Computed values

Crystal & Case & Theory & Remark & BE of occupied level 1 (levels counted from the highest, degeneracies grouped) [eV] & BE of occupied level 2 (levels counted from the highest, degeneracies grouped) [eV] & BE of occupied level 3 (levels counted from the highest, degeneracies grouped) [eV] & BE of occupied level 4 (levels counted from the highest, degeneracies grouped) [eV] & BE of occupied level 5 (levels counted from the highest, degeneracies grouped) [eV] & BE of occupied level 6 (levels counted from the highest, degeneracies grouped) [eV] \\
\hline
gaseous SnEt2Cl & name: chlorodiethyltin & G0W0@ωB97X-D3(BJ)//ωB97X-D3(BJ) & not checked against measurements & 8.0 & 9.5 & 9.9 & 11.2 & 11.4 & 12.9 \\
gaseous CrS2 & name: chromium disulfide & G0W0@ωB97X-D3(BJ)//ωB97X-D3(BJ) & not checked against measurements; spin-contaminated & 8.8 & 9.2 & 9.8 & 10.0 & 10.3 & 10.5 \\